Simulation summary

## O_i point defect near the interface of a-La2O3 on a-SiO2, defect bonded to 2 La and 1 Si at q = +2 and to 2 La and 1 Si at q = -2, located in amorphous La2O3 4.4 Å from interface 1
HISS results
remark: one site in one model; shallow levels aren't counted; includes a wider rearrangement of the stack; the defect moves or rebonds away from this site; its depth differs with its charge
stable charge state at the VBM of amorphous La2O3: 2 e
thermodynamically stable charge state for E_F at the a-La2O3 CBM: -2 e